Compound; Space group; Case; Theory; Remark; Result
hydroxylated HfO₂ (monoclinic) (1̄11), 2.3 terminal + 2.3 bridging OH/nm^2; -; reaction O-H* + SiH2(NEt2)2 → O-SiH2(NEt2)* + HNEt2 (first ligand exchange), in-plane supercell area 1.31 nm²; transition-state theory on r2SCAN+rVV10; "this method missed its lab check on barriers; a barrierless path may exist; a higher saddle may lie on the way; a lower path may exist; the products lie above the transition state; the reference surface relaxed to a lower form"; "base-10 logarithm of the rate constant (s⁻¹) at 100 °C, with the adsorbed state as the initial state 10.8; base-10 logarithm of the rate constant (s⁻¹) at 200 °C, with the adsorbed state as the initial state 11.1; base-10 logarithm of the rate constant (s⁻¹) at 300 °C, with the adsorbed state as the initial state 11.3; base-10 logarithm of the rate constant (s⁻¹) at 400 °C, with the adsorbed state as the initial state 11.5"
Si in place of one Mo atom in the top plane of the Mo(111) surface; -; -; BEEF-vdW on rescaled rev-vdW-DF2 geometries; the same calculation in rev-vdW-DF2 missed its lab check on pure metals; "formation energy of substitutional Si on the Mo site (referenced to the elemental solids) -1.56 eV; ΔE_seg (this site minus the equivalent site at 5.2 Å depth) -1.45 eV"
polar orthorhombic (Pca21) HfO2 with La on 6.25% of the cation sites and Ta on 6.25% of the cation sites; -; stress-free, one quasi-random Hf28La2Ta2O64 cell, single domain, axis 1 the long one and 3 along the polarization as counted from fluorite; PBEsol; not checked against measurements; "stiffness coefficient C11 357 GPa; stiffness coefficient C22 384 GPa; stiffness coefficient C33 366 GPa; stiffness coefficient C23 132 GPa; stiffness coefficient C13 113 GPa; stiffness coefficient C12 146 GPa"
Hf₃Ni₂Si₃; Cmcm; crystal structure from r²SCAN, cell edges a, b, c in order of increasing length; HSE06 + Boltzmann transport with a constant relaxation time; the same calculation in r2SCAN missed its lab check on Hall coefficients for a constant mean free path; "low-field ordinary Hall constant at 295 K for a field applied along the a direction (positive if hole-like) -1.86 ×10⁻¹⁰ m³/C; low-field ordinary Hall constant at 295 K for a field applied along the b direction (positive if hole-like) 1.11 ×10⁻¹⁰ m³/C; weak-field ordinary Hall constant at 295 K for a c-axis field (positive if hole-like) 8.24 ×10⁻¹⁰ m³/C; direction-averaged ordinary low-field Hall coefficient R_H at 295 K (negative for electrons) 2.50 ×10⁻¹⁰ m³/C"
F at the Ir/TiN coincidence phase boundary with (111) planes facing each other and Ti-terminated TiN; -; areal solute density 1/1.02 nm⁻², commensurate 16:13 surface cells, θ = 13.9°, ε(TiN) = 0.8%, 0.8%; r2SCAN; "not checked against measurements; an idealized interface, with no sites tried inside the TiN; the conductor would break within itself first"; E_seg,FS (solute, bulk Ir substitutional site to Ir fracture surface, negative if bound) -4.34 eV
initially clean InP(110) with 8.2 adsorbed HBr molecules per nm²; -; removal of one surface atom as InBr3(g), 1.47 nm² slab cell; rev-vdW-DF2//r2SCAN+rVV10; "not checked against measurements; a rebuilt layer, which a real surface needn't reach; an upper bound"; lowest removal energy found among the sites, with any ligands supplied by the surface 2.59 eV
alpha-aluminum(III) oxide; R3̄c; H interstitial, charge +1, C1 symmetry, local vibrational mode: the 3rd highest of 3, a bend or wag of H across its bond to O; r2SCAN; -; "vibrational frequency in the harmonic approximation 976 1/cm; ω_harm (¹⁶O→¹⁸O, one O at 1.00 Å from defect H) 971 1/cm"
reaction Rh(cod)(Cp)* + H* → Rh(cod)* + CpH* on Rh(211); -; cod: 1,5-cyclooctadiene; harmonic transition-state theory on r2SCAN+rVV10//rev-vdW-DF2; "the same calculation in rev-vdW-DF2 missed its lab check on barriers; the saddle is only one stage's, and another may be higher; a lower path, on which other bonds change too, may exist; DFT didn't follow the whole path; the slab's lower magnetic state isn't used"; "log10 of the forward rate coefficient in s⁻¹ per surface site at 200 °C, for unit coverages of the reactants 1.5; log10 of the forward rate coefficient in s⁻¹ per surface site at 300 °C, for unit coverages of the reactants 3.6; log10 of the forward rate coefficient in s⁻¹ per surface site at 400 °C, for unit coverages of the reactants 5.0; 300 °C reverse rate constant per site at unit coverages, log10(k/s⁻¹) -6.7"
N vacancy near the pseudomorphic Al₀.₂₅Ga₀.₇₅N/GaN(0001) interface; -; 1.0 Å into the Al₀.₂₅Ga₀.₇₅N from interface 1, the Ga-face (0001) of GaN against Al₀.₂₅Ga₀.₇₅N, site bonded to 4 Ga; HSE06; "one site in one model; a metastable level; this method missed its lab check"; "ε(+3/+2) − E_VBM, GaN 0.52 eV; E_C − E_t (+3/+2, GaN) 2.70 eV; ε(+3/+2) − E_VBM, Al₀.₂₅Ga₀.₇₅N 0.72 eV; E_C − E_t (+3/+2, Al₀.₂₅Ga₀.₇₅N) 2.99 eV; ε(+2/+1) − E_VBM, GaN 0.42 eV; E_C − E_t (+2/+1, GaN) 2.79 eV"
the transition state in the aqueous cleavage of the Zr-O bond of ZrF3-OZr(OH)3 (a cluster model of ZrO2) by OH⁻; -; "3 further explicit waters, etchant at 1 mol/L, hydrolysis; at this point: Zr-O breaks"; B3LYP-D4/C-PCM; -; "Zr–O distance to the leaving group 3.413 angstrom; magnitude of the unstable-mode frequency 58 1/cm"
GaN (gallium mononitride); P6₃mc; I2-type BSF on (0001), compressed by 3% perpendicular to the plane, with the work term for that constant stress included, periodic images 50 Å apart; HSE06 on r2SCAN geometries; not checked against measurements; "theoretical BGN 0.079 eV; valence band maximum relative to that of the perfect crystal 0.020 eV; E_CBM − E_CBM(perfect crystal) -0.059 eV; theoretical band gap of the perfect crystal 3.404 eV"
clean W(110) surface; -; "H2O adsorbed on a full inhibitor layer of ethanol (bound by EtOH → C2H5O* + ½ H2; 6.7 per nm²), in-plane cell area 1.48 nm²"; r2SCAN+rVV10; includes a rearrangement of the surface; "dipole moment change per cell upon adsorption (positive end outward = positive) 0.03 e Å; ΔΦ -0.04 eV; zero-point correction to the adsorption energy, ΔE_ZPE 0.07 eV; entropy of adsorption in the harmonic approximation at 250 °C and 1 bar -164 J/(mol K)"
α-quartz silicon(IV) oxide; -; substitutional C impurity at the O site neighboring a substitutional Sn impurity at the Si site, charge -1, spin 1/2, about C1 symmetry, nucleus: Si with 3 O at 1.62 to 1.65 Å and 1 C at 1.78 Å, 1.78 Å from the atom with the most spin; HSE06; the isotropic part lacks core polarization; "smallest-magnitude principal value of the ²⁹Si hyperfine tensor 35.9 MHz; intermediate-magnitude principal value of the ²⁹Si hyperfine tensor 43.2 MHz; largest-magnitude principal component of A(²⁹Si) 44.9 MHz"
Ge(100)-(2×1), with one SH and one H on each dimer, and every SH on the same side of the row; -; reaction S-H* + MoO2Cl2 → S-MoO2Cl* + HCl (first ligand exchange), 1.28 nm² cell; r2SCAN+rVV10; -; interatomic distance of the newly created Mo-S bond in the reaction product 2.28 angstrom
amorphous In-Ga oxide (In:Ga = 1:2); -; "Ga atom (neighbours O at 1.85, 1.87 and 1.89 Å; nearest metal In at 2.91 Å; 1.8 Å from the defect) with the most spin in its sphere at an O vacancy (charge +1; the missing O was bonded to 1 In and 2 Ga; nearest metals Ga at 1.8 Å, Ga at 2.0 Å, In at 2.3 Å, In at 3.3 Å and Ga at 3.5 Å)"; r2SCAN; "not checked against measurements; a learned potential made the glass; it may ionize in a larger cell; this method's Ga and In couplings were 30 to 70% too small in two measured radicals; the isotropic part lacks core polarization; this form is never the stable one in HSE06"; "Fermi contact term of the ⁶⁹Ga nucleus 2445 MHz; ⁶⁹Ga principal hyperfine coupling (smallest in magnitude) 2386 MHz; intermediate-magnitude ⁶⁹Ga A-tensor principal component 2389 MHz; largest-magnitude ⁶⁹Ga A-tensor principal component 2559 MHz"
gas-phase reaction Ta(vinyl)Cl4 → TaHCl4 + C2H2; -; -; transition-state theory on CCSD(T)//PBE0-D3(BJ); "not checked against measurements; the saddle lies below the separated products"; "log10 of the HPL rate constant k∞ in s⁻¹ at 200 °C -5.4; log10 of the HPL rate constant k∞ in s⁻¹ at 300 °C -2.1; log10 of the HPL rate constant k∞ in s⁻¹ at 400 °C 0.2"
splitting of surface-bound Ta(NH₂)(HI) into surface-bound Ta(NH₂) and HI on the nitrogen-terminated (101̄1) face of the epsilon phase of TaN; -; -; rev-vdW-DF2; -; "breaking Ta-I bond distance at the TS 3.12 angstrom; TS imaginary mode frequency with a frozen slab (absolute value) 22 1/cm; q_ads(TS), net Bader charge 0.63 e; ZPE correction to the forward barrier -0.06 eV"
Ag in place of one Co atom 3.0 Å below the Co/Si-terminated CoSi(100) surface; -; -; rev-vdW-DF2; -; "height of the silver atom over the uppermost atoms of the pristine surface -2.93 angstrom; deviation of the silver atom from the regular lattice position 0.13 angstrom; d_min(Ag–Si) 2.47 angstrom; d_min(Ag–Co) 2.66 angstrom; Bader net atomic charge Q(Ag) -0.42 e; Δr_max (host atoms) 0.34 angstrom"
4H-carborundum; P6₃mc; substitutional Cr impurity at the Si site, 4H polytype, charge -1, spin 3/2, on the quasi-cubic site of Si, about Cs symmetry, nucleus: C with 3 Si at 1.85 to 1.86 Å and 1 Cr at 2.02 Å, 2.02 Å from the atom with the most spin; HSE06; -; "A_iso(¹³C) -17.2 MHz; ¹³C anisotropic hyperfine parameter b (A∥ = a + 2b) 0.62 MHz; atomic spin population (Voronoi partitioning) -0.033 electrons; s contribution to the site's PAW-sphere spin magnetisation -0.008 electrons; PAW-sphere p spin population of the atom -0.040 electrons"
NiSi (nickel monosilicide); Pnma; vacancy-mediated migration of Ag, Ni sublattice, paired with V_Ni, lattice parameters b < a < c; optB86b-vdW on r2SCAN geometries; not checked against measurements; impurity–vacancy binding energy (positive if attractive) 0.22 eV
acid ionization [NiCl₂(H₂O)₄](aq) ⇌ H⁺(aq) + [NiCl₂(OH)(H₂O)₃]⁻(aq); -; -; ωB97M-V/C-PCM//B3LYP-D4 with no outer waters and a literature proton hydration energy; the same calculation in ωB97M-V/SMD missed its lab check; pK_a at 25 °C 13.4
Si-terminated TiSi(210) slab with Ti(CH₃)₂ adsorbed (bulk axes b < c < a); -; -; rev-vdW-DF2; this method missed its lab check; formation energy referenced to solid Ti and gas-phase CH₄ and H₂ 0.41 eV
ordered Hf₀.₅Zr₀.₅O₂; Cmmm; B interstitial, under the most favourable growth conditions for the dopant, Δμ_B = -0.18 eV relative to the elemental phase; r2SCAN with HSE06 band edges; "a lower state may be missing; an unsure finite-size correction; the host itself is unstable; the chemical potentials are unsure; not checked against measurements"; formation energy in the -5 charge state with the Fermi level at the valence band maximum 27.27 eV
PtAl₂ (platinum dialuminide); Fm3̄m; exchange of a host Pt atom with a neighboring Pt vacancy, jump distance 4.18 Å, fractional displacement (0, 0.5, 0.5); r2SCAN; "not checked against measurements; the jump passes through an intermediate minimum"; saddle-point energy relative to the initial state 2.90 eV